Simulation summary

r²SCAN gives Mg₃Y₄Ag in No. 123 a density of states within about 0.4 eV of the Fermi level of 0.891 states/eV per atom.

SCAN gives V_Si⁰ (site 2 of 3) in Si₇C in No. 121 (supercell of 32 atoms, under silicon-rich conditions) (remark: doubtful: it includes the strain energy of another functional's geometry) a formation energy of 3.6 eV.

r²SCAN gives the (010) surface of Ca2RhGeSn in C2/m (8.8 Å film) a work function of 3.4 eV.

TPSS predicts that Mg9In2Sn in P4/mmm has a density of states within about 0.4 eV of the Fermi level of 0.388 states/eV per atom.

HSE06 gives the (010) surface of CoPt2Ni3 in Cm (3.9 Å film) a net magnetic moment of 1.1 μB per atom.

HSE12s predicts that the (101) face of Sr₂Pd in No. 140 (slab thickness = 10.1 Å) (remark: doubtful: it includes the strain energy of another functional's geometry) has a surface energy of 0.4 J/m².

MACE-MPA-0 (machine-learned potential) predicts that In_Ga (site 1 of 2) in Zn₃Ga₂Ge₃N₈ in No. 35 (1/4 substitution) has a substitution energy of 1.5 eV.

r²SCAN gives the (112̄0) face of LaZnAsN in No. 186 (slab thickness = 10.0 Å) a density of states within about 0.2 eV of the Fermi level of 0.752 states/eV per atom.

HISS+SOC gives the (112̄0) face of RbK₂Bi in No. 187 (slab thickness = 9.3 Å) (remark: doubtful: the k-mesh, or the interpolation on it, may be too coarse) an electron affinity of 2.7 eV.

r²SCAN gives V_Rh⁰ in Fe₂Ir₉Rh in No. 123 (48-atom simulation cell) (remark: doubtful) a net spin moment of the cell of 26.98 μB.

WC gives Ag_Cu in cuprous nitrate in No. 167 (1/8 substitution) (remark: doubtful: it includes the strain energy of another functional's geometry) a substitution energy of 0.4 eV.

PBEsol predicts that the (112̄0) face of HgZn₂Te₃ in No. 156 (slab thickness = 6.6 Å) has an electron affinity of 3.7 eV.

mBEEF gives Sc₂Pt₄AlSi in No. 38 (remark: doubtful: it includes the strain energy of another functional's geometry) a formation energy of -1.3 eV per atom.

SevenNet-l3i5 (machine-learned potential) gives the (112̄0) face of La₂CuZnSi₂ in No. 187 (slab thickness = 6.2 Å) a surface energy of 1.2 J/m².

r2SCAN+D3(BJ)-ATM predicts that Ge substituting for As in Pd5CuAs in P4/mmm (1 in 4) has a density of states within about 0.4 eV of the Fermi level of 0.568 states/eV per atom.

r²SCAN predicts that Sr₂Au₃Ga in No. 25 has a lattice constant a of 4.038 Å, a lattice constant b of 4.643 Å, a lattice constant c of 8.066 Å, a density of 9.178 g/cm³, a mean distance to the nearest neighbour of 2.846 Å and a mean distance from Ga to its 3 nearest neighbours of 2.574 Å.

PET-MAD-S 1.6 (machine-learned potential) predicts that the (010) face of RaMg₂S₃ in No. 71 (slab thickness = 7.8 Å) has a surface energy of 0.6 J/m².

r²SCAN gives V_Y⁰ in Y₂Rh₃Cu in No. 166 (24-atom supercell, elemental reference states) a formation energy of 1.9 eV.

HSE06 predicts that the (100) surface of CaNi2Ga2 in P4/nmm (8.2 Å film) has a work function of 3.8 eV.

r²SCAN predicts that strontium zincate in No. 33 has a mean electron effective mass of 0.36 electron masses.

r²SCAN predicts that a neutral Ni-on-Fe antisite in FeRhNi2 in P4/mmm (32-atom cell, from the pure elements) has a formation energy of 0.8 eV.

vdW-DF-cx predicts that the (110) face of KNa₂P in No. 225 (slab thickness = 7.6 Å) (remark: doubtful: it includes the strain energy of another functional's geometry) has a surface energy of 0.5 J/m².

SOGGA gives Sn_Cu (site 2 of 2) in enargite Cu₃AsS₄ (1/12 substitution) a density of states within about 0.4 eV of the Fermi level of 0.426 states/eV per atom.

PBEsol gives the (010) face of CdZnO₂ in No. 33 (slab thickness = 13.7 Å) an ionization potential of 5.9 eV.